Relaxed structures from a DFT study of the reaction AlCl3* → AlCl2* + Cl* on Al-terminated RuAl(100) precovered with 5.6 Cl per nm²

They can include metastable forms and reference structures, such as a clean host or a free molecule. Learned potentials proposed many of the starting structures, and made any amorphous part.

A slab (Al48Cl6Ru36), relaxed in rev-vdW-DF2 with the first 48 atoms held:
90
Lattice="10.7907 0 0 -4.1503 9.9606 0 0 0 25" pbc="T T F"
Al 0 0 6
Al 4.15 0.83 6
Al 8.3 1.66 6
Al 1.66 2.49 6
Al 5.81 3.32 6
Al -0.83 4.15 6
Al 3.32 4.98 6
Al 7.471 5.81 6
Al 0.83 6.64 6
Al 4.98 7.471 6
Al -1.66 8.3 6
Al 2.49 9.131 6
Ru 2.075 0.415 7.496
Ru 6.225 1.245 7.496
Ru -0.415 2.075 7.496
Ru 3.735 2.905 7.496
Ru 7.886 3.735 7.496
Ru 1.245 4.565 7.496
Ru 5.395 5.395 7.496
Ru -1.245 6.225 7.496
Ru 2.905 7.056 7.496
Ru 7.055 7.886 7.496
Ru 0.415 8.716 7.496
Ru 4.565 9.546 7.496
Al 0 0 8.993
Al 4.15 0.83 8.993
Al 8.3 1.66 8.993
Al 1.66 2.49 8.993
Al 5.81 3.32 8.993
Al -0.83 4.15 8.993
Al 3.32 4.98 8.993
Al 7.471 5.81 8.993
Al 0.83 6.64 8.993
Al 4.98 7.471 8.993
Al -1.66 8.3 8.993
Al 2.49 9.131 8.993
Ru 2.075 0.415 10.489
Ru 6.225 1.245 10.489
Ru -0.415 2.075 10.489
Ru 3.735 2.905 10.489
Ru 7.886 3.735 10.489
Ru 1.245 4.565 10.489
Ru 5.395 5.395 10.489
Ru -1.245 6.225 10.489
Ru 2.905 7.056 10.489
Ru 7.055 7.886 10.489
Ru 0.415 8.716 10.489
Ru 4.565 9.546 10.489
Al 0.012 0.003 11.989
Al 4.164 0.808 11.984
Al 8.323 1.679 11.99
Al 1.642 2.466 11.969
Al 5.827 3.328 11.988
Al -0.858 4.159 11.992
Al 3.331 5.003 11.96
Al 7.453 5.789 11.995
Al 0.824 6.654 11.998
Al 4.98 7.464 11.986
Al -1.655 8.326 11.991
Al 2.479 9.107 11.976
Ru 2.112 0.439 13.529
Ru 6.263 1.249 13.464
Ru -0.415 2.114 13.539
Ru 3.71 2.891 13.459
Ru 1.247 4.533 13.457
Ru 5.403 5.365 13.529
Ru -1.297 6.261 13.492
Ru 4.567 9.559 13.504
Ru 7.89 3.724 13.61
Ru 2.879 7.045 13.566
Ru 7.089 7.866 13.551
Ru 0.394 8.711 13.593
Al 0.021 0.019 14.782
Al 3.316 4.951 14.765
Al 4.992 7.465 14.779
Al 2.487 9.149 14.792
Al 4.206 0.884 14.921
Al 5.776 3.263 14.918
Al -0.798 4.232 14.913
Al 0.769 6.574 14.901
Al 8.341 1.656 15.005
Al 1.645 2.471 14.984
Al 7.433 5.78 15.018
Al -1.667 8.359 15.023
Cl 5.022 2.091 16.83
Cl 0.025 5.484 16.829
Cl 8.531 1.312 17.141
Cl 1.549 2.388 17.136
Cl 7.059 5.632 17.153
Cl -1.616 8.692 17.158
